Computed values

Measurements on unstrained LaLuO3 (perovskite, Pnma) find a static permittivity of 22 (single crystal).
Task: estimate the DFT (PBEsol) result for LaLuO3 (space group P3m1, #156) ((0001)-plane biaxial strain: +2%).
Answer: static relative permittivity 23.0